Ta3Mo, (100)-oriented film, ~9 Å thick ({110} of the parent cubic lattice), outermost Mo replaced by Cr
functional: HISS
density of states within about 0.2 eV of the Fermi level: 0.647 states/eV per atom

GdCd3(10-10) surface (P6_3/mmc), 11.4 Å thick film
functional: GGA-PBEsol
magnetic moment: 1.81 μB per atom